Calculated properties

1. Cd-doped wurtzite ZnO with Cd on 8.33% of cation sites, (0001) film at +2% biaxial strain, one quasi-random Zn44Cd4O48 cell, lowest unconstrained path found for polarization reversal in 48 formula units: r2SCAN+rVV10 transition-state volume per cation 24.57 Å^3, saddle-point c/a ratio 1.548, theoretical energy gap (at the transition state) 1.06 eV
2. gaseous AlMe3, name: trimethylaluminium (TMA): binary-encounter-Bethe (BEB) theory on G0W0 levels//ωB97X-D3(BJ) (remark: not checked against measurements) 12 eV total electron ionisation (EI) cross-section 0.537 Å², 15 eV total electron ionisation (EI) cross-section 2.01 Å², 20 eV total electron ionisation (EI) cross-section 5.35 Å², 30 eV total electron ionisation (EI) cross-section 9.76 Å², 50 eV total electron ionisation (EI) cross-section 12.9 Å², 70 eV total electron ionisation (EI) cross-section 13.3 Å²
3. AlH(CH3)2 adsorption on Al-terminated θ-phase CuAl2(001) bearing 2.2 preadsorbed 1-dimethylamino-2-propoxide ligands per nm², 1.83 nm² cell, dmap: 1-dimethylamino-2-propoxide: optB88-vdW//rev-vdW-DF2 (remark: the same calculation in rev-vdW-DF2 missed its lab check on clean surfaces; the layer rearranges into a higher form than its reference, and a lower one may exist; the clean surface's cell may differ in width; it binds differently on the clean surface) change in adsorption energy relative to the clean surface (positive = weaker binding) 0.05 eV
4. Ga7AlAs8 (F-43m, no. 216), gold substitutional on aluminum (Au_Al), an ordered alloy: DD-RSH-CAM (remark: this charge state isn't settled) nearest-neighbour Au–As distance, charge state +1 2.47 Å, distance of the Au atom from the lattice site, charge +1 0.05 Å, nearest-neighbour Au–As distance, charge state 0 2.48 Å, distance of the Au atom from the lattice site, charge 0 0.06 Å, nearest-neighbour Au–As distance, charge state -1 2.49 Å, distance of the Au atom from the lattice site, charge -1 0.05 Å
5. diamond cubic Si (Fd-3m, no. 227), gold-lithium pair (Au_Si–Li_i), net spin 2 μB at charge 0 and 1 μB at charge -1: hybrid DFT (HSE06) (remark: the spin is unsure; the carrier changes its orbital on the way; from an extrapolated curve; such barriers missed their lab check, and real ones can be far lower) ΔEb for hole capture, q = -1 (classical, from potential energy curves along the configuration coordinate) 0.94 eV
6. polar o-Hf0.25Zr0.75O2 with 12.5% of the cations replaced by Sc and 3.12% of the O sites left vacant as compensation, stress-free, one quasi-random Zr21Hf7Sc4O62 cell, single domain, axis 1 the long one and 3 along the polarization as counted from fluorite: DFT-PBEsol (remark: not checked against measurements) piezoelectric constant e31 1.23 C m⁻², piezoelectric constant e32 -1.42 C m⁻², piezoelectric constant e15 0.09 C m⁻², piezoelectric constant e24 0.86 C m⁻²
7. shorted metal-ferroelectric-metal structure of Pca2_1 Hf0.5Zr0.5O2(001) with O-terminated RuO2(100) as top and bottom electrodes, 8 cation planes thick, ordered alloy, rutile RuO2 strained to fit the film, abrupt single-domain model, polarization counted from cubic fluorite, with 1 O removed for each outermost cation at its top interface, polarized away from the top interface, planes counted from the interface that the polarization points away from: r2SCAN+rVV10 (remark: not checked against measurements; an electrode reconstructed) DOS(EF) of cation plane 7 0.0022 per eV per cation, DOS(EF) of cation plane 8 0.043 per eV per cation
8. wurtzite AlN, oxygen interstitial defect (O_i), net spin 1 μB at charge -1 and 0 μB at charge -2, in a metastable form at charge -1: HISS + one-dimensional multiphonon theory with HSE06 coupling (remark: one charge is never the lowest (negative U); such values missed their lab check badly, and real capture can be far faster) electron trapping cross-section at 300 K, direct multiphonon mechanism, trap charge -1 before capture 1.3e-22 cm²
9. gaseous SnF3Cl, name: chlorotrifluorotin: binary-encounter-Bethe (BEB) theory on G0W0 levels//ωB97X-D3(BJ) (remark: not checked against measurements) 200 eV total electron ionisation (EI) cross-section 7.98 Å², 500 eV total electron ionisation (EI) cross-section 5.03 Å², 1000 eV total electron ionisation (EI) cross-section 3.14 Å²
10. gas-phase abstraction Ru(CH3)Cp(CO)2 + CH3 → Ru(CH2)Cp(CO)2 + CH4: PBE0-D3(BJ)//ωB97X-D3(BJ) (remark: the same calculation in ωB97M-V missed its lab check on transition metals' reaction enthalpies) ΔH_rxn at 298 K -23.7 kJ mol⁻¹
11. amorphous In-Zn-O with In:Zn = 5:1, In atom (bonded to 5 O at 2.08 to 2.19 Å), defect-free, quenched sample 5: LAK on r2SCAN geometries (remark: such values missed their lab check, which had only other elements; a learned potential made the glass) C_Q(¹¹⁵In) 172 MHz
12. 3C-SiC (F-43m, no. 216), cobalt substitutional on silicon (Co_Si), 3C polytype, charge -1, spin 2, about D2d symmetry, nucleus: Si with 4 C at 1.85 to 1.89 Å, 3.08 Å from the atom with the most spin, mean of 8 alike: hybrid DFT (HSE06) (remark: the isotropic part lacks core polarization) smallest-magnitude principal value of the ²⁹Si hyperfine tensor -0.44 MHz, intermediate-magnitude principal value of the ²⁹Si hyperfine tensor -0.72 MHz, largest-magnitude principal component of A(²⁹Si) -1.88 MHz
13. bare (100)-oriented germanium surface with asymmetric dimers in a primitive (2×2) pattern, C atom (in C8H13Pt; bonded to 3 H and Pt; one of 2 alike) of reacted Pt(MeCp)Me3 (split into C8H13Pt (on Ge) and CH3 (on Ge)), coverage 0.78 per nm²: r2SCAN ΔSCF on r2SCAN+rVV10 geometries (remark: not checked against measurements; other products may be lower) core-level C 1s binding-energy shift (relative to C bonded to 3 H and Pt in gaseous Pt(MeCp)Me3) -0.61 eV, initial-state part of the C 1s shift (relative to C bonded to 3 H and Pt in gaseous Pt(MeCp)Me3) 0.92 eV, final-state (screening) part of the C 1s shift (relative to C bonded to 3 H and Pt in gaseous Pt(MeCp)Me3) -1.53 eV
14. amorphous Ga-Zn-O with Ga:Zn = 1:5, O atom (neighbours Ga at 1.85 Å (which has 4 O), Zn at 1.91 Å (4 O), Zn at 2.04 Å (4 O), Zn at 2.09 Å (4 O)), defect-free, quenched sample 5, 1 eV broadening, energy scale calibrated to ZnO's measured peak: LAK with a full core hole on r2SCAN geometries (remark: not checked against measurements; a learned potential made the glass) peak absorption cross section at the oxygen K edge (1st peak out of 2) 1.03 Mb, maximum cross-section σ_max of O K-edge absorption peak 2 of 2 1.04 Mb
15. (101) surface of α-cristobalite SiO2 with a single-silanol density of 4.9 nm⁻², C atom (in C10H10LaO3; bonded to H, 2 C and La; C-C 1.42 to 1.51 Å, C-La 2.68 Å) of the adsorbed product of the step O-La(C5H5)2* + O3 → O-La(C5H5)(C5H5O3)* (earlier: LaCp3 binds at O-H and loses Cp as CpH), coverage 0.61 per nm²: r2SCAN ΔSCF on r2SCAN+rVV10 geometries (remark: its lab check passed, but had no case like this; the product may have lower forms) C 1s binding energy (referenced to the vacuum level of the adsorbate-free surface, calibrated to one measured line) 288.50 eV
16. shorted metal-ferroelectric-metal structure of Pca2_1 HfO2(001) with Ti-terminated TiN(111) as top and bottom electrodes, 8 cation planes thick, rock-salt TiN strained to fit the film, abrupt single-domain model, polarization counted from cubic fluorite, with 1/2 O removed and 1/2 N added for each outermost cation at its top interface, polarized toward the top interface, at the interface that the polarization points toward: r2SCAN+rVV10 (remark: not checked against measurements; the film reconstructed here) d(outermost film cations–first electrode plane) 2.55 Å, out-of-plane buckling of the electrode's atomic layer adjacent to the film 0.20 Å, areal Bader charge density of the nearer half of the electrode 6.83 e/nm², average atoms-in-molecules (AIM) charge q(N) of the film's outermost nitrogen -1.79 e, average atoms-in-molecules (AIM) charge q(O) of the film's outermost oxygen -1.38 e, greatest out-of-plane protrusion of the film's N atoms past its interfacial cation layer 1.21 Å
17. fluorite CeO2, beryllium substitutional on cerium (Be_Ce): hybrid DFT (HSE06) nearest-neighbour Be–O distance, charge state -2 1.57 Å, distance of the Be atom from the lattice site, charge -2 1.25 Å
18. HfO2 (Pca21, no. 29), magnesium-tantalum pair (Mg_Hf–Ta_Hf), in its lowest form at each charge: hybrid DFT (HSE06) (remark: the supercell may bias an open shell's anisotropy; its two charges lie on unlike sites or axes; not checked against measurements) CTL (-1/-2) referenced to the valence band edge, cell volume changed hydrostatically by -1.5% 5.079 eV, CTL (-1/-2) referenced to the valence band edge, cell volume changed hydrostatically by +1.5% 4.950 eV, ε(-1/-2) − E_VBM at -2% biaxial (001) strain 5.096 eV, ε(-1/-2) − E_VBM at +2% biaxial (001) strain 4.934 eV, defect level E(-1/-2) − Ev, uniaxially stressed along [100] to -1% strain 4.993 eV, defect level E(-1/-2) − Ev, uniaxially stressed along [100] to +1% strain 5.030 eV
19. hexagonal MoS2 (2H, P63/mmc) with 6.25% Se occupancy of the S site (2.3×10²¹ Se atoms/cm³), bulk layered crystal, periodic array of neutral dopants, at the undoped r2SCAN+rVV10 lattice, no spin-orbit coupling: r2SCAN on r2SCAN+rVV10 geometries (remark: the same calculation in HSE06 missed its lab check) theoretical change in Eg with doping (host-like valence edge to host-like conduction edge) -0.025 eV
20. decomposition of SiH3N(CH3)2* to SiH2N(CH3)2* + H* over Ni/Si-terminated NiSi(111) in the presence of coadsorbed N(CH3)2 (3.5 nm⁻²), 1.16 nm² cell: harmonic transition-state theory on r2SCAN+rVV10//rev-vdW-DF2 (remark: the same calculation in rev-vdW-DF2 missed its lab check on clean surfaces' barriers; an adsorbed state may be short-lived; the barrier may be far too high, as the path may not begin at the reactant's lowest pose; getting through the layer probably has a higher barrier; may be too fast, as any rise to the separated fragments isn't counted) log10 k_fwd (s⁻¹) at 200 °C 8.9, log10 k_fwd (s⁻¹) at 300 °C 9.3, log10 k_fwd (s⁻¹) at 400 °C 9.5
21. unsupported (101) nanosheet comprising 6 cationic layers of t-ZrO2 (P42/nmc), indexed on a 3.6 × 3.6 × 5.2 Å cell, bare, doped with 1 Ta for Zr and 1 N for O per 45 Å² cell, dopants in the middle layers: r2SCAN+rVV10 (remark: not checked against measurements) ECN_av(Ta) 4.5, average length of the bonds formed by tantalum 1.968 Å, mean net atomic charge of Ta from Bader analysis 2.84 e, mean cation coordination number of N 4, average length of the bonds formed by nitrogen 2.170 Å, mean net atomic charge of N from Bader analysis -1.61 e
22. gas-phase protolysis Cu(P(CH3)3)(acac) + HCl → Cu(P(CH3)3)Cl + Hacac, Hacac: acetylacetone (enol), acac: acetylacetonate: ωB97X-D3(BJ) entropy of reaction at 298 K and 1 bar 17.2 J/(mol K), vibrational zero-point term in ΔrH 13.9 kJ mol⁻¹
23. ZrSi2 (Cmcm, no. 63), rhodium substitutional on zirconium (Rh_Zr): optB86b-vdW on r2SCAN geometries (remark: not checked against measurements) solution energy of Rh relative to bulk Rh and bulk Zr 2.16 eV
24. hydroxyl-terminated α-Al2O3(0001) (15.3 μ-OH/nm²), band of the antisymmetric Al-O stretch of OH bonded to two Al (one mode per cell) at the reacting site after the step Ru(chd)(CO)3 → Ru(chd)(CO)2* + CO (chd = 1,3-cyclohexadiene), 1.4 nm² cell: r2SCAN+rVV10 (remark: the product may have lower forms; less sure, as it couples to atoms that were held) band composition (share of the assigned motion) 48 %
25. MgZnSe2 (P-4m2, no. 115), chromium substitutional on zinc (Cr_Zn), an ordered alloy, with the pure elements as reservoirs: r2SCAN+rVV10 with HSE06 band edges (remark: not checked against measurements) energy of defect formation with the Fermi level at the gap centre 1.15 eV, favored charge state for the Fermi level at the gap center 0.00 e
26. ScAl7N8 (Cm, no. 8), platinum substitutional on scandium (Pt_Sc), an ordered alloy: hybrid DFT (HSE06) nearest-neighbour Pt–N distance, charge state 0 2.07 Å, distance of the Pt atom from the lattice site, charge 0 0.10 Å, nearest-neighbour Pt–N distance, charge state -1 2.07 Å, distance of the Pt atom from the lattice site, charge -1 0.38 Å, nearest-neighbour Pt–N distance, charge state -2 2.06 Å, distance of the Pt atom from the lattice site, charge -2 0.52 Å
27. h-BN, vacancy-hydrogen pair (V_N–H_i), at the measured lattice, charge 0, atom: N with 3 B at 1.46 to 1.51 Å, 2.4 Å from the defect: PBEsol ΔSCF on r2SCAN geometries (remark: such values missed their lab check) N 1s XPS chemical shift relative to the defect-free host 0.15 eV
28. amorphous In-Ga-O with In:Ga = 1:5, O atom (bonded to 4 Ga; to 3 Ga without the defect; 4.00 Å from the defect) at an O vacancy with one H 3.2 Å away (charge -1; as H on metal; the missing O was bonded to 3 Ga; the metals nearest to the vacant site are Ga at 1.6 Å, In at 1.8 Å, Ga at 2.1 Å, Ga at 3.1 Å and Ga at 3.4 Å): LAK on r2SCAN geometries (remark: such values missed their lab check; a learned potential made the glass; metals trap two of the electrons, and in HSE06 such forms are almost never as stable as charge +1; the sign means little, as η is near 1) C_Q (e²qQ/h) of ¹⁷O -1.46 MHz
29. amorphous oxide with a metal composition of In:Ga:Zn = 3:2:1, O atom (bonded to 2 In and 1 Ga; 3.08 Å from the defect) at an O vacancy holding one H (charge +1; as H on metal; the missing O was bonded to 1 In, 1 Ga and 1 Zn; nearest metals Ga at 1.7 Å, In at 2.0 Å, Zn at 3.2 Å, Ga at 3.2 Å and In at 3.7 Å): DFT (r2SCAN) (remark: not checked against measurements; a learned potential made the glass; includes a lasting rearrangement of the glass; without the cell's charged background, about 0.2 eV higher per unit of positive charge; with the core hole its sign may differ) O 1s XPS binding energy shift (initial-state approximation) referenced to the mean of all O sites in the defect-free film -0.25 eV, defect-induced initial-state shift in the O 1s binding energy of the same atom -0.07 eV
30. reactant complex of the gas-phase ligand exchange Ru(C2H5)Cp(CO)2 + Al(CH3)3 → Ru(C2H5)(CH3)(CO)2 + Al(CH3)2Cp, singlet: ωB97M-V//ωB97X-D3(BJ) (remark: not checked against measurements) H − H(separated reactants) at 298 K -36.3 kJ mol⁻¹
31. reaction H2* → 2 H* on Ru/Si-terminated CsCl-type RuSi(110) precovered with 14.4 H per nm², 0.97 nm² cell: optB88-vdW//rev-vdW-DF2 (remark: not checked against measurements) ΔrE for separately adsorbed species 0.16 eV
32. Ru(10-10) with 1.1 Br/nm² on the terrace, etch step *Ru + *Br → RuBr(g) (the Ru is an adatom, and takes Br from the terrace), 0.92 nm² cell: RPBE//r2SCAN+rVV10 (remark: not checked against measurements; its electronic state is in doubt; r2SCAN+rVV10's magnetism here may be an artefact; the open-shell product is less sure) ΔE_des of the gaseous product 5.40 eV